Crystal  Space group  Method  Remark  Electron effective mass [electron masses]
LuOH  R-3m  MS0  -  0.73
KScTe2  R-3m  r²SCAN  -  0.67
Na2S4ScY  P2/m  r²SCAN  doubtful  0.68
SSeTe2Zn4  P3m1  PBEsol+D3(BJ)  -  0.13
O4ScY  Cm  r²SCAN  -  1.70
As5Ba4P7  P1  r²SCAN  -  0.64
Ca2GeO6Si  Fm-3m  PBEsol  -  0.30
GaAlB2As4  Amm2  r²SCAN  -  0.23